Computed values

compound	space group	case	functional	E_vac − E_CBM [eV]
BaFe₂H₆	P6/mmm, #191	(10-11)-oriented surface, t_film = 6.2 Å	r²SCAN+rVV10	3.32
orthorhombic AgCl₂Cs	-	(001)-oriented surface, t_film = 8.3 Å	HSE06	2.27